Simulation summary

RPBE on rescaled r2SCAN geometries predicts that a free-standing 0.89 nm thick (0001) film of Re (P63/mmc) (4 atomic layers) has a N(E_F) of 0.660 states/(eV atom).

RPBE on rescaled r2SCAN geometries gives a freestanding 1.83 nm thick membrane with (001) surface orientation, made of orthorhombic ZrSi₂ (zirconium disilicide) (Cmcm) (thickness of 10 atomic planes) a N(E_F) of 0.293 states/(eV atom).

RPBE on rescaled r2SCAN geometries gives a freestanding 0.42 nm thick membrane with (112̄0) surface orientation, made of trigonal Pd₂Al₃ (P3̄m1) (thickness of 2 atomic planes) a N(E_F) of 0.766 states/(eV atom).